| Formula | Space group | System | Method | Remark | Result |
|---|---|---|---|---|---|
| Ti3N | R-3c | (11-23) surface, slab: large | RPBE | - | adsorption energy of Cl by RPBE -2.88 eV; adsorption energy of OH by RPBE -2.69 eV; adsorption energy of Cl less that of OH by RPBE -0.189 eV |
| Cu10Sn3 | P63/m | (10-10) surface, slab: large | RPBE | - | adsorption energy of Cl by RPBE -0.91 eV |
| LaZn11 (2 1 0) | I4_1/amd, tetragonal | - | RPBE | relaxed again to a volume 8% larger than its try's | adsorption energy of Cl by RPBE -1.61 eV; adsorption energy of OH by RPBE -1.04 eV; adsorption energy of Cl less that of OH by RPBE -0.572 eV |
| As2Ni2Sc (1 1 3) | P4/nmm, tetragonal | slab: large | RPBE | - | adsorption energy of Cl by RPBE -1.55 eV |
| Ni5O4(AsO4)2 | C2/m | (100) surface, slab: large | RPBE | relaxed again to a volume 10% larger than its try's | adsorption energy of Cl by RPBE 0.27 eV |
| AlNb (1 1 1) | Cmmm, orthorhombic | slab: large | RPBE | - | adsorption energy of Cl by RPBE -1.65 eV; adsorption energy of OH by RPBE -1.23 eV; adsorption energy of Cl less that of OH by RPBE -0.419 eV |
| CoPZr2 (0 1 2) | P2_1/m, monoclinic | slab: large | RPBE | - | adsorption energy of Cl by RPBE -2.11 eV |
| Mg6NiO8 (1 0 0) | Fm-3m, cubic | - | RPBE | - | adsorption energy of Cl by RPBE -1.30 eV |